{"compound": "amorphous indium gallium zinc oxide with an atomic ratio of In:Ga:Zn = 1:2:1", "system": "O atom (of a hydroxyl; neighbours In at 2.17 Å (which has 5 O), In at 2.26 Å (6 O), Zn at 2.26 Å (5 O); H at 0.971 Å; 0.97 Å from the defect) at interstitial H (charge +1; as a hydroxyl; nearest metals In at 2.6 Å, Zn at 2.7 Å, In at 2.8 Å, Zn at 2.9 Å and In at 3.0 Å)", "method": "HSE06 ΔSCF on r2SCAN geometries", "remark": "a learned potential made the glass; without the cell's charged background, about 0.2 eV higher per unit of positive charge", "O 1s binding energy relative to the average for oxygen in the defect-free film [eV]": 1.59}